First-principles data

## Pd2Si (P31m), Al substituting for Si (site 2 of 2), 1 in 9
r2SCAN+rVV10 results
density of states within about 0.4 eV of the Fermi energy: 0.245 states/eV per atom

## AlCu (P4/mmm), neutral V<sub>Cu</sub>, 32-atom cell
DFT (PBEsol) results
density of states within about 0.4 eV of the Fermi energy: 0.277 states/eV per atom

## rock-salt VC (Fm-3m), B substituting for C, 1 in 16
r2SCAN meta-GGA results
density of states within about 0.4 eV of the Fermi energy: 0.535 states/eV per atom

## WSiC<sub>2</sub> (P3m1)
DFT-LDA results
density of states within about 0.4 eV of the Fermi energy: 0.349 states/eV per atom